Crystal & Space group & System & experiment & Functional & Remark & Result \\
\hline
C$_5$H$_3$IN$_2$O$_2$ & P1, triclinic & at a pressure of 4 GPa & - & rVV10 & doubtful & harmonic average of the effective mass of holes over crystal directions 1.072 m_e \\
FeTeCl$_7$ & P1, triclinic & - & - & PET-OMat-S+D3(BJ) (machine-learned potential) & - & formation enthalpy -1.0 eV atom⁻¹ \\
CuInC$_4$N$_4$ & P$\bar{4}$3m, cubic & - & - & v2-sregTM & - & electron effective mass m* 2.21 m_e \\
1T-palladium diselenide & P$\bar{3}$m1, trigonal & - & PdSe2 (Pbca): band gap 0.4 eV (thermal gap) & HSE12s & - & calculated band gap 0.0 eV \\
LiSmPd2P2 & P-3m1 & -1.2% uniaxial strain along [1-100] & - & PBEsol & - & net magnetization 0.9 Bohr magnetons per atom \\
AgPd$_2$Zn & Fm$\bar{3}$m, cubic & - & - & SCAN & doubtful & avg. Fermi velocity v$_F$ 9.346 10⁵ m/s \\
MgInSnSb & P4mm, tetragonal & - & - & PBEsol & doubtful & DOS within ~0.2 eV of E$_F$ 0.430 states/eV per atom; avg. Fermi velocity v$_F$ 9.349 10⁵ m/s \\
NiFe3O6 & Cmmm & -1.5% uniaxial strain along [001] & - & PBEsol & - & calculated band gap 0.0 eV \\
W$_4$S$_3$Se$_5$ & Pm, monoclinic & (001) biaxial strain, ε = +0.8% & - & MS2 & - & electron effective mass m* 0.47 m_e \\
Y$_3$NbO$_7$ & Cmcm, orthorhombic & (001) biaxial strain, ε = +2.4% & - & r2SCAN+D3(BJ) & - & volume per atom 13 Å³/atom \\
Ba$_4$Pd$_2$Au & R$\bar{3}$m, rhombohedral & - & - & PBEsol & - & formation enthalpy -0.5 eV atom⁻¹ \\
Sn3Si3C4Ge2 & P3m1 & at 3 GPa & - & r2SCAN+rVV10 & - & calculated band gap 0.0 eV \\